Computed values

Task: estimate the HISS result for a Ga-on-In substitution (Ga_In) (4-fold site) in In₄MgMnS₈ (R3m) (on 1 of 8 sublattice sites) (remark: not the ground state).
Answer: density of states within about 0.4 eV of the Fermi level 0.000 states/eV per atom, net spin moment of the cell 10 μB and largest spin moment on one atom 4.598 μB

Q: What does r2SCAN give for neutral Pd on the La site (Pd_La) in InLaPd (P31m) (periodic cell with 27 atoms)?
A: The density of states within about 0.4 eV of the Fermi level is 0.622 states/eV per atom.

Q: What does AM05 give for Co₈Mo₈Ti₁₅V (F4̄3m)?
A: The density of states within about 0.4 eV of the Fermi level is 0.915 states/eV per atom.

Q: What does HSE06 give for a Co-on-Ir substitution (Co_Ir) (site 2 of 3) in B₄Ir₅La₂ (Fmmm) (on 1 of 15 sublattice sites)?
A: The density of states within about 0.4 eV of the Fermi level is 0.217 states/eV per atom.

Task: estimate the HSE06 result for a Zn-on-Mg substitution (Zn_Mg) in Cu₂GaMg₃Y₃ (P6̄2m) (on 1 of 9 sublattice sites).
Answer: density of states within about 0.4 eV of the Fermi level 0.530 states/eV per atom

Task: estimate the r2SCAN result for Al₁₂TaW₃ (Immm).
Answer: density of states within about 0.4 eV of the Fermi level 0.468 states/eV per atom and energy of mixing from TaAl3 and WAl3 in the I4/mmm structure -4.824 meV/atom

Q: What does HSE06 give for Ti9Sc2Al25 (Immm) (middle pair)?
A: The density of states within about 0.4 eV of the Fermi level is 0.427 states/eV per atom.

Task: estimate the BLYP result for a Pd-on-Si substitution (Pd_Si) in Si₂Ti (P3₂12) (on 1 of 18 sublattice sites).
Answer: density of states within about 0.4 eV of the Fermi level 0.533 states/eV per atom

Task: estimate the N12 result for In₃IrLa₃Sn₂ (P31m).
Answer: density of states within about 0.4 eV of the Fermi level 0.510 states/eV per atom

Task: estimate the WC result for a neutral Y vacancy (V_Y) in Fe₄Si₄Y₃ (I4̄3m) (periodic cell with 33 atoms).
Answer: density of states within about 0.4 eV of the Fermi level 0.932 states/eV per atom

Task: estimate the HISS result for neutral Pt on the Al site (Pt_Al) (next to 5 Al, 4 Ni and 4 Pt) in Al₅Co₂Ni₂Pt (P4mm) (periodic cell with 40 atoms).
Answer: density of states within about 0.4 eV of the Fermi level 0.255 states/eV per atom

Q: What does HSE06+D3(BJ) give for a Cl-on-S substitution (Cl_S) (site 4 of 4) in MoS₈TaV₂ (P6̄m2) (on 1 of 24 sublattice sites)?
A: The density of states within about 0.4 eV of the Fermi level is 0.141 states/eV per atom, the spin polarisation near the Fermi level is -15.38 %, the net spin moment of the cell is 6.633 μB and the largest spin moment on one atom is 1.050 μB.

Task: estimate the HSE03 result for CoHf₂V₃ (R3̄m) (remark: doubtful: the average over energy may be far from the value at the Fermi level itself, and can even change the other way).
Answer: density of states within about 0.4 eV of the Fermi level 0.631 states/eV per atom

Task: estimate the AM05 result for In₂Ni₈P (P4/mmm).
Answer: density of states within about 0.4 eV of the Fermi level 0.857 states/eV per atom

Task: estimate the LDA result for a neutral P-on-As antisite in InB3P2As2 (Amm2) (72-atom cell).
Answer: density of states within about 0.4 eV of the Fermi level 0.056 states/eV per atom

Q: What does HSE06 give for Y2CuZn4Ga3 (P-4m2)?
A: The density of states within about 0.4 eV of the Fermi level is 0.277 states/eV per atom.

Task: estimate the r2SCAN+SOC result for a neutral Pd vacancy (next to 2 Ag, 8 Pd and 2 Pt) in PtPd6Ag (P4/mmm) (32-atom cell).
Answer: density of states within about 0.4 eV of the Fermi level 1.357 states/eV per atom

Task: estimate the r2SCAN+D3(BJ) result for a neutral O vacancy (next to 1 Ta and 1 Ti) in Sr4TaTi3O12 (Im-3m) (40-atom cell).
Answer: density of states within about 0.4 eV of the Fermi level 0.215 states/eV per atom

Q: What does optB88-vdW give for Mn₄NbTi₃ (Pmmm)?
A: The density of states within about 0.4 eV of the Fermi level is 1.029 states/eV per atom.

Q: What does r2SCAN+SOC give for TaAg2Pt2 (Cm)?
A: The density of states within about 0.4 eV of the Fermi level is 0.356 states/eV per atom and the energy of mixing from TaAg4 and TaPt4 in the I4/m structure is -158.0 meV/atom.

Q: What does PBEsol give for a neutral Zn-on-Si antisite in Y3PdZn3Si2 (P31m) (27-atom cell)?
A: The density of states within about 0.4 eV of the Fermi level is 0.477 states/eV per atom.

Q: What does r2SCAN give for neutral vanadium on the W site (14-fold site) in V₄W₅ (I4/mmm) (periodic cell with 27 atoms)?
A: The density of states within about 0.4 eV of the Fermi level is 0.891 states/eV per atom.

Q: What does HSE06 give for a neutral Mg vacancy (site 4 of 5) in Mg15Bi (P-6m2) (32-atom cell)?
A: The density of states within about 0.4 eV of the Fermi level is 0.370 states/eV per atom.

Q: What does HSE06 give for a Hf-on-Sr substitution (Hf_Sr) in Ca₂Cu₂Sr (P4/mbm) (on 1 of 6 sublattice sites)?
A: The density of states within about 0.4 eV of the Fermi level is 0.577 states/eV per atom.

Q: What does HSE06 give for a neutral Pu vacancy (V_Pu) in PuSi₂ (P6/mmm) (periodic cell with 36 atoms) (remark: not the ground state)?
A: The density of states within about 0.4 eV of the Fermi level is 0.400 states/eV per atom, the spin polarisation near the Fermi level is -4.16 %, the net spin moment of the cell is 59.33 μB and the largest spin moment on one atom is 5.059 μB.

Q: What does PBEsol give for FeGaRu (Pm) (remark: doubtful: it relaxed to a cell whose proportions differ from the given one's by over 8%)?
A: The density of states within about 0.4 eV of the Fermi level is 0.913 states/eV per atom, the spin polarisation near the Fermi level is 8.50 %, the largest spin moment on one atom is 2.305 μB and the energy of mixing from Fe2Ga and Ru2Ga in the Cmcm structure is 31.82 meV/atom.

Task: estimate the r2SCAN result for neutral Ga on the Y site (Ga_Y) in Ga₂NiRh₄Y (P4/mmm) (periodic cell with 32 atoms).
Answer: density of states within about 0.4 eV of the Fermi level 0.453 states/eV per atom, spin polarisation near the Fermi level -41.08 %, net spin moment of the cell 6.924 μB and largest spin moment on one atom 1.095 μB

Task: estimate the PBEsol result for Cd substituting for Cu in CuHgF5 (C2/m) (1 in 4) (remark: doubtful: the moment doesn't fit the electron count, so bands are partly filled on this k-mesh).
Answer: density of states within about 0.4 eV of the Fermi level 0.205 states/eV per atom, spin polarisation near the Fermi level 2.49 %, net spin moment of the cell 1.793 μB and largest spin moment on one atom 0.814 μB

Task: estimate the rev-vdW-DF2 result for CuGa₂Ir₂MnTi₂ (P4̄m2).
Answer: density of states within about 0.4 eV of the Fermi level 0.384 states/eV per atom

Task: estimate the r2SCAN result for a B-on-N substitution (B_N) (site 2 of 2) in AuN₃Ti₄ (P6₃/mmc) (with 5.56% boron).
Answer: density of states within about 0.4 eV of the Fermi level 0.439 states/eV per atom

Q: What does rVV10 give for a Sb-on-Te substitution (Sb_Te) (next to 3 Ta) in Hf₂S₄TaTe₂ (P3m1) (on 1 of 8 sublattice sites)?
A: The density of states within about 0.4 eV of the Fermi level is 0.376 states/eV per atom.

Task: estimate the r2SCAN+SOC result for a substitutional Hg impurity (Hg_Al) in hcp Al (on 1 of 48 sublattice sites).
Answer: density of states within about 0.4 eV of the Fermi level 0.397 states/eV per atom